DFT results

| compound | space group | functional | result |
|---|---|---|---|
| hexagonal Co3GaGe2 | #191 | r²SCAN | unscreened plasma energy of the conduction electrons 3.21 eV; lowest plasmon frequency 18.37 eV; solar absorptance αs (opaque) 46 %; daylight transmittance of a 10 nm film 32 %; avg. Im ε_inter for λ from 800 to 2500 nm 37 |
| rhombohedral BaCu2In | #166 | r²SCAN | unscreened plasma energy of the conduction electrons 4.97 eV; minimum unscreened ħω_p over polarizations 2.10 eV; lowest plasmon frequency 9.78 eV; −Re(ε)/Im(ε) at a wavelength of 633 nm 0.86; solar absorptance αs (opaque) 40 %; daylight transmittance of a 10 nm film 49 % |
| tetragonal LaMg9Zn2 | #141 | r²SCAN | unscreened plasma energy of the conduction electrons 3.02 eV; minimum unscreened ħω_p over polarizations 2.88 eV; lowest plasmon frequency 10.95 eV; −Re(ε)/Im(ε) at a wavelength of 633 nm 0.91; solar absorptance αs (opaque) 26 %; daylight transmittance of a 10 nm film 20 % |
| hexagonal LaPdP | #194 | r²SCAN | unscreened plasma energy of the conduction electrons 1.50 eV; minimum unscreened ħω_p over polarizations 1.08 eV; lowest plasmon frequency 13.74 eV; solar absorptance αs (opaque) 56 %; daylight transmittance of a 10 nm film 27 %; width of the photon-energy range with hyperbolic dispersion 0.00 eV |